Simulation summary

Calculations on [Al(C4H5NO4)(H2O)3]+ in aqueous media (octahedral, singlet, ligand bound by 1 amine N and 2 carboxyl O; ligand, in any protonation state: L-aspartate) with ωB97M-V/SMD//B3LYP-D4 with no outer waters yield a min. Wiberg BO for Al–O(carboxyl) of 0.42, a maximum bond order (Wiberg) between Al and a coordinated carboxyl O of 0.45, a Wiberg bond order between aluminum and the ligand's amine nitrogen of 0.36, a lowest Al–H2O bond order (Wiberg) of 0.35 and a max Wiberg BO for Al–aqua bonds of 0.36.